RPBE run on Si2WGeO8 [I-42m] (remark: doubtful: it includes the strain energy of another functional's geometry) finished: mixing enthalpy with respect to P-4m2 SiGeO4 and P-4m2 SiWO4 = -19.13 meV/atom